According to DFT (r2SCAN), cubic Bi3InO (Pm-3m) (remark: doubtful) has a lowest zone-center optical phonon frequency (negative if imaginary) of -64.06 1/cm.
According to DFT (r2SCAN), orthorhombic AlMoN2Ti2 (Imm2) (16 GPa) has a lowest zone-center optical phonon frequency (negative if imaginary) of 157.8 1/cm.
At the HSE06+D3 level, trigonal Hf2Se6Sn (P-3m1) ((0001)-plane biaxial strain: +1%) shows a lowest zone-center optical phonon frequency (negative if imaginary) of 14.33 1/cm.
According to EAM (force field), L12 ZrPt3 (Pm-3m) has a lowest zone-center optical phonon frequency (negative if imaginary) of 69.75 1/cm.
At the HSE06+D3(BJ) level, 1T-NbTe2 ([11-20] axis strained by +2.25%, remaining dimensions unchanged) shows a lowest zone-center optical phonon frequency (negative if imaginary) of 120.3 1/cm.
At the rVV10 level, tetragonal PbS (P4/nmm) shows a lowest zone-center optical phonon frequency (negative if imaginary) of 54.80 1/cm.
According to BEEF-vdW, tetragonal BiGaO2S (P4mm) has a lowest zone-center optical phonon frequency (negative if imaginary) of 97.84 1/cm.
At the rVV10 level, In3Te4 (R-3m) (+0.5% biaxial strain in the (0001) plane) shows a lowest zone-center optical phonon frequency (negative if imaginary) of 14.61 1/cm.
At the MACE-MPA-0 (machine-learned potential) level, rhombohedral Al5AsP2Sb2 (R3m) shows a lowest zone-center optical phonon frequency (negative if imaginary) of 44.69 1/cm.
According to HSEsol, tetragonal FeNi5 (P4/mmm) has a lowest zone-center optical phonon frequency (negative if imaginary) of 101.5 1/cm.
At the MEAM (force field) level, L12 Co3Ti ((111)-plane biaxial strain: -1.2%) shows a lowest zone-center optical phonon frequency (negative if imaginary) of 175.1 1/cm.
At the PET-MAD-S 1.6 (machine-learned potential) level, Cs5AgCl4 (I4/mmm) shows a lowest zone-center optical phonon frequency (negative if imaginary) of 16.76 1/cm.
According to PET-OMat-S (machine-learned potential), orthorhombic SbTiV2 (Ama2) has a lowest zone-center optical phonon frequency (negative if imaginary) of 103.5 1/cm.
According to SevenNet-0 (machine-learned potential), tetragonal GeHg2P4Sn (I-4) has a lowest zone-center optical phonon frequency (negative if imaginary) of 39.93 1/cm.
At the EAM (force field) level, hexagonal CoCu2 (P-62m) shows a lowest zone-center optical phonon frequency (negative if imaginary) of 16.27 1/cm.
At the DFT (PBEsol) level, tetragonal AgCrNi2 (P4/mmm) shows a lowest zone-center optical phonon frequency (negative if imaginary) of 105.6 1/cm.
According to N12, monoclinic O5Sb2Sr2 (C2/m) has a lowest zone-center optical phonon frequency (negative if imaginary) of 49.31 1/cm, a mean clamped-ion dielectric constant of 4.506 and a mean long-wavelength refractive index of 2.123.
According to DFT (PBEsol), tetragonal GaScSr (P4/nmm) has a lowest zone-center optical phonon frequency (negative if imaginary) of 79.22 1/cm.
At the hybrid DFT (HSE06) level, rhombohedral I6LaRbTl2 (R3) shows a lowest zone-center optical phonon frequency (negative if imaginary) of 22.01 1/cm.
According to DFT (r2SCAN), tetragonal AgFPbTe (P4/nmm) (1.5 GPa) has a lowest zone-center optical phonon frequency (negative if imaginary) of 37.02 1/cm, a mean clamped-ion dielectric constant of 9.984 and a mean long-wavelength refractive index of 3.160.
At the DFT (r2SCAN) level, monoclinic PdPtTl (C2/m) shows a lowest zone-center optical phonon frequency (negative if imaginary) of 61.73 1/cm.
According to DFT (r2SCAN), orthorhombic La3O7Ta (C2221) has a lowest zone-center optical phonon frequency (negative if imaginary) of 21.31 1/cm.
At the DFT (PBEsol) level, tetragonal Al6NiPt4Rh (I4/mmm) shows a lowest zone-center optical phonon frequency (negative if imaginary) of 38.53 1/cm.
According to DFT (PBEsol), La4GeP (P4/mmm) has a lowest zone-center optical phonon frequency (negative if imaginary) of 62.89 1/cm, a ρph(300 K) in the ab plane of 39.28 μΩ cm, a c-axis ρe-ph at 300 K of 39.74 μΩ cm, an electron-phonon coupling parameter of 0.350 and an electron mean free path (EMFP) at 300 K of 5.420 nm.
According to rVV10, Ti4SnGeAs2Te4 (I-42m) (at 6 GPa) has a lowest zone-center optical phonon frequency (negative if imaginary) of 66.78 1/cm.
At the r2SCAN+D3(BJ) level, orthorhombic BrF5 (Cmc21) (1.5 GPa) shows a lowest zone-center optical phonon frequency (negative if imaginary) of -44.42 1/cm.
According to DFT (r2SCAN), Cu2HgSnS4 (I-42m) (+2% uniaxial strain along [110], other dimensions held) has a lowest zone-center optical phonon frequency (negative if imaginary) of 44.11 1/cm.
At the hybrid DFT (HSE06) level, hexagonal Si5Sr3 (P-62m) shows a lowest zone-center optical phonon frequency (negative if imaginary) of 109.8 1/cm.
At the rVV10 level, monoclinic SeSn3Te5Zn3 (Cm) shows a lowest zone-center optical phonon frequency (negative if imaginary) of 30.39 1/cm.
At the EAM (force field) level, orthorhombic AgAl3Ti2 (Cmmm) (+1.5% (010) biaxial strain, out-of-plane dimension fixed) (remark: doubtful: it relaxed to a cell whose proportions differ from the given one's by over 8%) shows a lowest zone-center optical phonon frequency (negative if imaginary) of 91.04 1/cm.
At the DFT (PBEsol) level, chalcopyrite P2SnZn (uniaxial strain ∥ [001]: +0.8%) shows a lowest zone-center optical phonon frequency (negative if imaginary) of 79.97 1/cm.
At the DFT (r2SCAN) level, Cd2SiO4 (C2/m) shows a lowest zone-center optical phonon frequency (negative if imaginary) of 77.72 1/cm, a mean clamped-ion dielectric constant of 4.577 and a mean long-wavelength refractive index of 2.139.